| formula | system | method | remark | shortest bond from adsorbate Cl to surface Ti [Å] | largest change in Cl-H bond length on adsorption [Å] |
|---|---|---|---|---|---|
| HCl on the clean TiN(111) surface, Ti-terminated | coverage 1.08 per nm², intact | r2SCAN+rVV10 | the slab's magnetism is unchecked; the slab's magnetism is probably much exaggerated; at best metastable, as a reacted form is lower in r2SCAN+rVV10 | 2.63 | 0.023 |